Computed values

ωB97X-D3(BJ) gives the homogeneous gas reaction in which MoF₆ and Zn(C₂H₅)₂ swap ligands to yield Mo(C₂H₅)F₅ and Zn(C₂H₅)F an entropy of activation at 298 K with respect to the free reactants (singlet channel, 1 bar standard state) of -180.1 J/(mol K) and a zero-point energy correction to the activation enthalpy from separated reactants (singlet pathway) of 5.4 kJ/mol. scalar-relativistic PBE0 predicts that the isolated neutral Na–Tl diatomic system (pair energy minus the sum of the isolated-atom energies, lowest state found) (remark: not checked against measurements; lacks spin-orbit coupling, which matters here) has a V(r = 0.9 Å) of 181.1 eV, a V(r = 1 Å) of 118.1 eV, a V(r = 1.1 Å) of 76.51 eV, a V(r = 1.2 Å) of 50.05 eV, a V(r = 1.3 Å) of 33.24 eV and a V(r = 1.4 Å) of 22.45 eV. rev-vdW-DF2 predicts that cyclo[CH2CH2CH2CHCH] adsorbed on W(110) (remark: this method missed its lab check) has an adsorption energy E_ads (negative = bound) of -1.94 eV and a reaction energy of formation from gaseous CH₄ and gaseous H₂ of 2.86 eV. optB88-vdW//r²SCAN+rVV10 predicts that the reaction Ru(C6H6)(chd) → Ru(chd)* + C6H6* (Ru(C6H6)(chd) = (benzene)(1,3-cyclohexadiene)ruthenium) at a full inhibitor layer of butanethiol (bound by BuSH → C4H9S* + ½ H2; 5.6 per nm²), less one molecule per cell, on bare TiN(100) (1.78 nm² cell) (remark: not checked against measurements; from a constrained structure, not a true saddle; its electronic state is in doubt; the inhibitors move aside, over an unknown barrier; the reference layer relaxed to a lower form) has a ΔE_TS (vs. separated reactants) of 3.62 eV, a transition-state energy relative to the adsorbed state of 4.43 eV and a ΔE_TS = E_TS(with inhibitor) − E_TS(without inhibitor), best site on each surface of 4.60 eV.